When AgCuS4 (space group P2/c) is calculated with r2SCAN, the main component Vzz of the EFG tensor at Ag is -5.09 ×10²¹ V/m², the asymmetry parameter η of the Ag EFG tensor is 0.41, the main component Vzz of the EFG tensor at Cu is 1.42 ×10²¹ V/m², the asymmetry parameter η of the Cu EFG tensor is 0.91, the modulus of the copper nuclear quadrupole coupling e²Qq/h is 7.58 MHz and the highest pure quadrupole resonance frequency of copper is 4.28 MHz.